First-principles data

1. BaIn2As2(1 0 -1) surface (P2/m, no. 10), terminated by half a layer of Ba, with Ba beneath, from the bulk band edges: HSE06 ionization energy 2.1 eV
2. Bi5Ir2O12 (C2/m), Bi and Ir on each other's sites, charge: 0: r2SCAN energy to exchange two nearby atoms 1.37 eV
3. YRh4Ga2Al(0001) surface (R-3m, no. 166), terminated by half a layer of Y, with Rh beneath: r2SCAN tensile surface stress averaged over directions 2.9 N/m
4. Lu2WO6 (P2/c, no. 13), H interstitial, in the growth that favours it most: r2SCAN with HSE06 band edges formation energy with Fermi level in mid gap 0.15 eV